Relaxed structures from a DFT study of randomly placed Al vacancies in Zr4Al3 (P6/mmm); 6.2 per 100 lattice sites, or 14% of the Al sites

They can include metastable forms, forms that only their symmetry keeps from distorting, and reference structures, such as a clean host or a free molecule. Many lattices were held, and may come from another functional. Learned potentials proposed many of the starting structures, and made any amorphous part.

A periodic cell (77 Al and 120 Zr atoms), relaxed in PBEsol with the lattice free:
197
Lattice="-13.4051 4.6497 -0.0072 2.6715 4.6471 -16.0202 -8.0387 -13.9284 -5.3402" pbc="T T T"
Zr -18.751 -4.625 -19.99
Zr -13.382 -4.588 -19.966
Zr -8.07 -4.594 -19.97
Zr -8.037 -7.705 -18.701
Zr -16.101 -6.194 -18.677
Zr -10.733 -6.164 -18.697
Zr -5.364 -6.184 -18.669
Zr -16.076 -3.073 -18.697
Zr -10.653 -3.059 -18.738
Zr -13.4 -1.521 -18.706
Zr -13.391 1.558 -18.685
Zr -5.358 -3.052 -18.601
Zr -8.072 -1.566 -18.637
Zr -13.424 -4.659 -17.414
Zr -18.76 -4.639 -17.416
Zr -8.06 -4.62 -17.397
Zr -2.682 -4.614 -17.392
Zr -10.704 0.009 -17.442
Zr -5.433 0.004 -17.406
Zr -13.366 4.652 -17.414
Al -11.992 2.307 -16.052
Al -10.698 4.613 -16.052
Al -8.035 -9.296 -16.035
Al -14.745 -6.955 -16.025
Al -12.062 -6.952 -16.021
Al -6.693 -6.953 -16.015
Al -9.396 -6.939 -16.03
Al -16.105 -4.648 -16.027
Al -10.767 -4.556 -16.041
Al -5.361 -4.59 -16.002
Al -17.4 -2.296 -16.024
Al -14.672 -2.315 -16.027
Al -9.421 -2.258 -16.003
Al -6.761 -2.281 -15.998
Al -4.007 -2.214 -15.986
Al -13.367 -0.007 -16.036
Al -6.853 2.26 -16.023
Al -4.07 2.278 -16.017
Al -1.379 2.255 -16.023
Al -14.726 2.37 -16.042
Al -5.418 4.637 -16.014
Al -0.006 4.646 -16.013
Al -12.03 6.969 -16.037
Al -9.304 6.956 -16.031
Al -4.112 6.984 -16.006
Zr -18.769 -4.655 -14.652
Zr -13.357 4.649 -14.663
Zr -10.74 -9.289 -14.646
Zr -13.412 -4.646 -14.642
Zr -8.064 -4.634 -14.645
Zr -16.064 0.035 -14.648
Zr -10.704 0.044 -14.618
Zr -5.52 0.014 -14.623
Zr -8.081 4.591 -14.639
Zr -2.707 4.632 -14.648
Zr -8.053 -10.855 -13.363
Zr -8.049 -7.736 -13.367
Zr -16.086 -6.194 -13.359
Zr -10.724 -6.171 -13.366
Zr -5.357 -6.183 -13.353
Zr -16.069 -3.079 -13.366
Zr -10.713 -3.065 -13.356
Zr -2.694 1.549 -13.354
Zr -13.398 1.558 -13.41
Zr -10.734 3.09 -13.399
Zr -5.42 3.07 -13.384
Zr -0.006 3.07 -13.362
Zr -10.719 6.191 -13.396
Zr -13.405 -7.761 -13.35
Zr -5.377 -3.067 -13.347
Zr -8.07 -1.565 -13.314
Zr -13.379 -1.505 -13.343
Zr -2.674 -1.544 -13.338
Zr -8.098 1.584 -13.254
Zr -5.371 6.193 -13.339
Zr -10.733 -9.271 -12.075
Zr -18.751 -4.648 -12.081
Zr -13.387 -4.617 -12.078
Zr -8.025 -4.649 -12.084
Zr -16.058 0.027 -12.067
Zr -5.393 -0.012 -12.058
Zr -0.036 0.015 -12.099
Zr -10.757 0.083 -12.069
Zr -8.028 4.633 -12.071
Zr -2.695 4.644 -12.081
Al -6.727 -11.613 -10.68
Al -13.405 -9.416 -10.684
Al -8.044 -9.289 -10.7
Al -17.421 -6.956 -10.676
Al -14.719 -6.978 -10.684
Al -12.068 -6.954 -10.71
Al -9.391 -6.965 -10.717
Al -6.694 -6.968 -10.711
Al -16.062 -4.631 -10.687
Al -10.674 -4.582 -10.699
Al -5.354 -4.638 -10.684
Al -17.406 -2.308 -10.686
Al -14.698 -2.286 -10.681
Al -11.978 -2.281 -10.695
Al -6.786 -2.333 -10.665
Al -4.026 -2.322 -10.677
Al -8.124 -0.03 -10.668
Al -2.695 -0.003 -10.698
Al -13.367 0.059 -10.671
Al -14.683 2.348 -10.691
Al -6.757 2.287 -10.676
Al -4.049 2.311 -10.702
Al -1.353 2.325 -10.699
Al -9.508 2.414 -10.666
Al -5.373 4.633 -10.71
Al -12.052 6.897 -10.7
Al -9.407 6.906 -10.684
Zr -16.075 -9.253 -9.286
Zr -10.729 -9.256 -9.306
Zr -8.019 -4.693 -9.292
Zr -18.762 -4.632 -9.299
Zr -13.379 -4.625 -9.318
Zr -16.075 0.019 -9.299
Zr -10.718 0.024 -9.281
Zr -5.387 -0.02 -9.302
Zr -0.069 0.032 -9.281
Zr -8.004 4.636 -9.296
Zr -8.041 -7.725 -8.083
Zr -10.735 -6.181 -8.097
Zr -5.383 3.113 -8.074
Zr -8.057 -10.837 -8.033
Zr -18.756 -7.734 -8.001
Zr -13.363 -7.749 -8.018
Zr -16.076 -6.185 -8.014
Zr -5.404 -6.207 -7.999
Zr -16.083 -3.085 -8.011
Zr -10.73 -3.083 -8.025
Zr -5.39 -3.095 -8.005
Zr -13.378 -1.535 -8.018
Zr -8.034 -1.549 -7.972
Zr -2.687 -1.526 -8.009
Zr -2.681 1.536 -8.041
Zr -13.41 1.557 -7.989
Zr -8.092 1.555 -8.041
Zr -10.695 3.085 -7.954
Zr -10.729 6.19 -8.001
Zr -13.409 -10.81 -7.939
Zr -16.047 -9.254 -6.718
Zr -10.764 -9.272 -6.747
Zr -8.025 -4.663 -6.733
Zr -18.739 -4.631 -6.731
Zr -13.411 -4.63 -6.743
Zr -16.072 0.018 -6.727
Zr -10.71 0.012 -6.712
Zr -5.389 -0.049 -6.74
Zr -0.027 0.008 -6.721
Zr -8.052 4.669 -6.723
Al -14.703 -6.955 -5.353
Al -11.92 -6.862 -5.365
Al -12.042 -2.375 -5.359
Al -9.39 -2.369 -5.355
Al -14.749 -2.305 -5.357
Al -12.083 -11.602 -5.326
Al -6.696 -11.573 -5.336
Al -9.365 -11.523 -5.338
Al -18.723 -9.305 -5.338
Al -13.37 -9.254 -5.333
Al -6.839 -7.055 -5.341
Al -17.41 -6.958 -5.346
Al -4.049 -6.958 -5.334
Al -5.388 -4.677 -5.337
Al -16.082 -4.632 -5.347
Al -6.716 -2.337 -5.332
Al -4.029 -2.333 -5.344
Al -1.343 -2.295 -5.321
Al -13.386 -0.003 -5.342
Al -8.012 0.02 -5.335
Al -2.75 0.057 -5.33
Al -12.039 2.327 -5.332
Al -9.31 2.338 -5.325
Al -1.412 2.335 -5.346
Al -10.728 4.648 -5.334
Zr -18.731 -4.623 -3.955
Zr -13.423 -4.635 -3.967
Zr -16.073 0.003 -3.96
Zr -10.704 -0.018 -3.965
Zr -8.035 -4.663 -3.945
Zr -5.381 -0.074 -3.918
Zr -0.014 0.02 -3.944
Zr -5.422 -6.221 -2.695
Zr -10.707 -3.075 -2.72
Zr -5.386 -3.088 -2.687
Zr -13.398 -1.553 -2.709
Zr -8.068 -1.574 -2.656
Zr -2.704 -1.548 -2.662
Zr -13.384 1.547 -2.663
Zr -8.04 1.525 -2.661
Zr -10.708 3.093 -2.683
Zr -2.675 1.565 -2.635
Zr -10.716 -0.039 -1.4
Zr -5.382 -0.015 -1.36
Zr 0.01 0.024 -1.369

A periodic cell (77 Al and 120 Zr atoms), relaxed in PBEsol with the lattice free:
197
Lattice="13.4133 -4.6663 5.335 8.0205 13.9167 -0.0026 -2.6917 4.6463 16.0106" pbc="T T T"
Zr 2.729 4.638 1.397
Zr 5.303 9.284 1.385
Zr 8.018 13.906 1.363
Zr 8.04 1.514 2.636
Zr 10.724 6.191 2.624
Zr 2.676 1.551 2.656
Zr 5.39 3.098 2.672
Zr 5.373 6.18 2.654
Zr 8.072 7.689 2.669
Zr 8.021 10.807 2.679
Zr 13.372 10.788 2.673
Zr 10.713 12.347 2.65
Zr 5.373 -0.005 3.949
Zr 8.077 4.611 3.918
Zr 5.33 9.309 3.949
Zr 16.085 9.263 3.934
Zr 8.025 13.917 3.937
Zr 10.708 -0.015 3.951
Zr 2.694 4.647 3.962
Zr 13.407 4.596 3.951
Zr 10.734 9.25 3.95
Al 9.394 -2.348 5.34
Al 12.089 -2.272 5.327
Al 14.731 -2.296 5.341
Al 2.687 -0.004 5.328
Al 8.078 0.026 5.337
Al 14.677 2.197 5.349
Al 1.353 2.326 5.331
Al 4.065 2.343 5.333
Al 6.771 2.328 5.329
Al 17.409 2.291 5.344
Al 11.948 2.35 5.337
Al 5.431 4.696 5.326
Al 9.336 6.89 5.324
Al 12.004 6.883 5.337
Al 14.722 6.935 5.318
Al 17.406 6.942 5.335
Al 4.088 6.98 5.341
Al 7.986 9.188 5.331
Al 13.381 9.243 5.334
Al 18.78 9.252 5.33
Al 6.689 11.59 5.335
Al 9.354 11.557 5.33
Al 12.05 11.583 5.335
Al 14.738 11.594 5.325
Al 16.042 4.585 5.362
Zr 5.374 -0.009 6.709
Zr 10.706 -0.003 6.722
Zr 13.393 4.6 6.712
Zr 2.695 4.651 6.717
Zr 5.305 9.326 6.726
Zr 10.696 9.253 6.709
Zr 16.055 9.251 6.711
Zr 8.038 13.912 6.724
Zr 8.05 4.628 6.76
Zr 13.405 -1.574 8.009
Zr 8.053 -1.549 8
Zr 2.675 1.54 7.991
Zr 8.022 1.536 8.034
Zr 13.351 1.576 8.021
Zr 0.012 3.093 8.015
Zr 5.402 3.11 7.973
Zr 16.082 3.057 8.008
Zr 5.364 6.176 8.029
Zr 10.676 6.195 8.015
Zr 16.052 6.156 8
Zr 8.058 7.686 7.998
Zr 13.381 7.709 7.981
Zr 18.767 7.686 7.992
Zr 2.668 7.753 8.012
Zr 8.02 10.805 7.989
Zr 13.372 10.802 8.008
Zr 18.751 10.816 7.99
Zr 5.342 12.354 8.011
Zr 10.707 12.361 8.013
Zr 10.738 3.094 8.084
Zr 5.402 -0.04 9.285
Zr 10.724 -0.012 9.29
Zr 8.02 4.645 9.313
Zr 13.407 4.553 9.284
Zr 2.667 4.68 9.29
Zr 16.057 9.248 9.284
Zr 5.278 9.292 9.289
Zr 10.692 9.257 9.277
Zr 8.04 13.908 9.296
Al 13.331 9.211 10.639
Al 12.074 -2.344 10.678
Al 8.052 -0.002 10.679
Al 13.405 -0.018 10.673
Al 1.422 2.337 10.672
Al 6.616 2.3 10.677
Al 9.358 2.343 10.699
Al 12.039 2.303 10.705
Al 14.766 2.288 10.686
Al -0.006 4.639 10.68
Al 5.314 4.62 10.681
Al 16.071 4.614 10.661
Al 10.751 4.712 10.683
Al 14.651 6.914 10.659
Al 17.381 6.941 10.661
Al 1.298 6.968 10.676
Al 4 6.983 10.681
Al 6.712 7.007 10.679
Al 9.39 7.009 10.691
Al 2.606 9.331 10.68
Al 18.754 9.251 10.666
Al 6.681 11.532 10.67
Al 9.354 11.549 10.667
Al 3.94 11.623 10.669
Al 12.042 11.584 10.67
Al 14.713 11.561 10.666
Al 17.406 11.577 10.673
Al 5.355 13.897 10.673
Al 10.753 13.936 10.661
Al 6.698 16.223 10.67
Zr 8.06 13.908 12.042
Zr 10.724 -0.026 12.064
Zr 8.013 4.649 12.052
Zr 13.405 4.577 12.074
Zr 2.65 4.674 12.062
Zr 5.285 9.306 12.053
Zr 10.725 9.277 12.069
Zr 16.04 9.255 12.052
Zr 13.423 13.873 12.073
Zr 8.004 1.526 13.336
Zr 0.007 3.076 13.346
Zr 10.746 3.12 13.343
Zr -0.034 6.201 13.341
Zr 5.347 6.167 13.335
Zr 16.059 6.163 13.314
Zr 2.655 7.747 13.338
Zr 13.393 7.775 13.28
Zr 13.404 10.769 13.319
Zr 18.744 10.798 13.345
Zr 5.337 12.354 13.311
Zr 10.689 12.381 13.303
Zr 10.67 15.427 13.337
Zr 5.328 15.465 13.325
Zr 13.383 1.538 13.359
Zr 5.403 3.095 13.361
Zr 10.66 6.163 13.351
Zr 8.052 7.715 13.359
Zr 2.662 10.839 13.366
Zr 8.038 10.837 13.358
Zr 16.057 12.367 13.356
Zr 10.742 -0.068 14.634
Zr 13.36 4.584 14.63
Zr 2.651 4.671 14.622
Zr 8.007 4.684 14.63
Zr 5.323 9.317 14.624
Zr 10.725 9.275 14.619
Zr 16.049 9.268 14.628
Zr 8.12 13.91 14.613
Zr 13.413 13.904 14.632
Al 8.097 0.027 16.014
Al 6.709 2.312 16.012
Al 11.973 2.276 16.015
Al -0.044 4.627 16.004
Al 5.301 4.578 16.004
Al 10.696 4.629 16.027
Al 6.695 6.947 15.996
Al 1.329 6.954 16.009
Al 4.019 6.967 16
Al 9.423 6.977 15.987
Al 13.392 9.16 16.011
Al 2.678 9.311 16.01
Al 8.011 9.303 15.99
Al 9.45 11.583 16
Al 14.651 11.595 16.007
Al 17.377 11.557 16.005
Al 4.026 11.701 16.006
Al 6.696 11.669 15.99
Al 10.768 13.912 16.005
Al 4.019 16.161 15.997
Al 6.691 16.154 16.002
Al 9.441 16.242 16.007
Zr 10.745 -0.079 17.398
Zr 13.364 4.568 17.412
Zr 2.661 4.677 17.392
Zr 8.007 4.682 17.393
Zr 10.715 9.232 17.388
Zr 5.345 9.303 17.382
Zr 16.06 9.279 17.379
Zr 8.086 13.895 17.381
Zr 13.413 13.91 17.384
Zr 8.073 7.713 18.593
Zr 8.03 1.541 18.684
Zr 5.402 3.092 18.685
Zr 10.742 3.103 18.681
Zr 10.646 6.197 18.688
Zr 13.363 7.728 18.746
Zr 13.394 10.767 18.684
Zr 16.063 12.345 18.663
Zr 10.678 12.359 18.687
Zr 10.717 -0.036 19.965
Zr 13.417 4.605 19.965
Zr 15.973 9.264 19.951

A periodic cell (77 Al and 120 Zr atoms), relaxed in PBEsol with the lattice free:
197
Lattice="13.3863 -4.6709 5.336 8.0027 13.9311 0.0022 -5.3511 0.0117 16.0099" pbc="T T T"
Zr -0.003 0.007 1.377
Zr 2.661 4.654 1.382
Zr 5.324 9.27 1.389
Zr 2.671 1.544 2.671
Zr 8.008 1.512 2.663
Zr 5.372 3.09 2.665
Zr 10.69 6.096 2.699
Zr 5.341 6.176 2.675
Zr 8.04 7.734 2.674
Zr 8.025 10.818 2.657
Zr 13.369 10.822 2.653
Zr 10.682 12.365 2.677
Zr 10.697 -0.042 3.927
Zr 2.689 4.605 3.949
Zr 16.041 9.26 3.943
Zr 0.006 0.043 3.95
Zr 5.393 -0.014 3.963
Zr 8.057 4.634 3.956
Zr 13.375 4.659 3.961
Zr 5.295 9.221 3.957
Zr 10.635 9.29 3.957
Al 6.74 -2.367 5.334
Al 11.98 -2.322 5.342
Al 14.686 -2.32 5.348
Al 2.704 -0.034 5.324
Al 8.084 -0.038 5.344
Al 13.315 0.04 5.346
Al 1.342 2.312 5.324
Al 4.043 2.301 5.336
Al 6.767 2.292 5.331
Al 14.65 2.318 5.344
Al 17.365 2.296 5.331
Al 5.359 4.625 5.328
Al 16.033 4.64 5.333
Al 3.926 6.933 5.341
Al 6.669 6.943 5.336
Al 9.356 6.945 5.344
Al 17.381 6.938 5.327
Al 12.024 6.996 5.338
Al 14.678 7.019 5.342
Al 20.044 6.955 5.341
Al 7.967 9.319 5.331
Al 18.678 9.311 5.332
Al 12.047 11.531 5.329
Al 9.276 11.638 5.338
Al 10.718 4.544 5.363
Zr 5.368 -0.035 6.706
Zr 10.72 0.004 6.749
Zr 0.035 0.054 6.729
Zr 2.684 4.581 6.725
Zr 8.02 4.618 6.721
Zr 13.371 4.665 6.718
Zr 5.313 9.238 6.718
Zr 10.632 9.289 6.714
Zr 16.067 9.258 6.725
Zr 10.716 -3.117 8.015
Zr 2.696 -1.553 7.982
Zr 13.369 -1.554 8.003
Zr 8.018 -1.534 8.023
Zr 2.648 1.524 7.997
Zr 8 1.509 8.035
Zr 13.37 1.511 8.022
Zr 0.025 3.108 7.991
Zr 5.369 3.093 7.981
Zr 16.041 3.079 7.992
Zr 10.698 6.146 7.991
Zr 5.331 6.171 7.997
Zr 16.042 6.167 8.008
Zr 2.674 7.746 8.019
Zr 8.02 7.744 7.998
Zr 13.37 7.713 8.017
Zr 18.698 7.737 7.986
Zr 8.019 10.81 8.002
Zr 13.354 10.843 8.023
Zr 5.35 12.417 8.037
Zr 10.722 3.085 8.069
Zr 5.391 -0.082 9.283
Zr 0.034 0.01 9.285
Zr 10.728 -0.008 9.301
Zr 8.007 4.618 9.293
Zr 2.625 4.68 9.283
Zr 13.329 4.689 9.29
Zr 10.692 9.246 9.276
Zr 5.338 9.284 9.289
Zr 16.063 9.26 9.287
Al 5.289 4.589 10.64
Al 9.382 -2.362 10.666
Al 6.674 -2.343 10.689
Al 12.05 -2.311 10.682
Al 2.695 0.002 10.662
Al 8.041 -0.02 10.679
Al 13.433 0.032 10.682
Al -2.611 0.086 10.676
Al 1.343 2.332 10.662
Al 6.615 2.285 10.667
Al 9.36 2.308 10.682
Al 12.109 2.328 10.695
Al -0.083 4.585 10.683
Al 10.677 4.625 10.696
Al 15.973 4.565 10.673
Al 1.304 6.947 10.675
Al 17.45 6.896 10.677
Al 4.005 6.967 10.67
Al 6.675 6.96 10.674
Al 9.339 6.95 10.667
Al 12.033 6.96 10.686
Al 14.747 6.963 10.678
Al 18.774 9.212 10.679
Al 2.666 9.296 10.681
Al 8.057 9.332 10.674
Al 13.375 9.277 10.668
Al 4.043 11.644 10.681
Al 6.75 11.635 10.672
Al 11.929 11.57 10.674
Zr 2.649 4.675 12.048
Zr 5.351 9.3 12.05
Zr 5.358 -0.065 12.054
Zr 0.028 0.029 12.05
Zr 10.693 -0.007 12.064
Zr 7.984 4.622 12.059
Zr 13.343 4.675 12.071
Zr 10.704 9.238 12.064
Zr 16.08 9.266 12.055
Zr 10.689 -3.132 13.33
Zr 8.033 -1.522 13.338
Zr 2.634 1.517 13.304
Zr 8.014 1.527 13.316
Zr -2.705 1.557 13.344
Zr 5.336 3.119 13.272
Zr 5.319 6.123 13.325
Zr -0.017 6.173 13.339
Zr 16.052 6.168 13.335
Zr 8.027 7.747 13.329
Zr 2.661 10.846 13.338
Zr 13.331 10.842 13.336
Zr 5.357 12.411 13.331
Zr 2.717 -1.516 13.362
Zr 13.354 1.502 13.369
Zr 0.031 3.107 13.354
Zr 10.693 3.081 13.354
Zr 10.67 6.179 13.351
Zr 2.686 7.733 13.351
Zr 13.377 7.75 13.35
Zr 7.999 10.822 13.36
Zr 0.014 0.028 14.617
Zr 5.314 0.021 14.6
Zr 10.654 0.032 14.636
Zr 7.997 4.592 14.629
Zr 13.373 4.636 14.634
Zr 2.659 4.662 14.626
Zr 16.092 9.234 14.629
Zr 5.338 9.328 14.623
Zr 10.688 9.279 14.636
Al 4.089 -2.302 16.015
Al 9.335 -2.314 16.013
Al -2.671 0.022 16.015
Al 2.719 0.048 15.999
Al 7.934 -0.021 16.004
Al -1.328 2.334 16.004
Al 1.388 2.338 16.008
Al 9.286 2.304 16.007
Al 12.012 2.309 16.021
Al 5.342 4.522 16.007
Al 10.691 4.638 16.016
Al -0.013 4.654 16.015
Al 9.27 6.932 16.008
Al 1.357 6.962 16.012
Al 4.118 6.961 16.014
Al 12.009 6.981 16.012
Al 14.705 6.955 16.011
Al 7.97 9.244 16.022
Al 2.659 9.286 16.006
Al 13.407 9.334 16.008
Al 3.997 11.618 15.998
Al 6.692 11.622 16.011
Al 9.378 11.606 15.997
Zr 0.031 0.004 17.388
Zr 5.33 0.015 17.422
Zr 10.627 0.038 17.391
Zr 8.004 4.615 17.403
Zr 13.376 4.633 17.392
Zr 2.687 4.671 17.392
Zr 5.302 9.338 17.405
Zr 10.679 9.277 17.392
Zr 16.057 9.262 17.394
Zr 2.684 -1.516 18.645
Zr 5.345 -3.093 18.679
Zr 8.014 -1.512 18.705
Zr 8.033 1.521 18.674
Zr 5.347 3.125 18.718
Zr 10.672 3.083 18.678
Zr 10.668 6.186 18.678
Zr 8.027 7.719 18.684
Zr 13.367 7.757 18.677
Zr 10.665 0.001 19.967
Zr 13.376 4.622 19.965
Zr 16.047 9.286 19.963
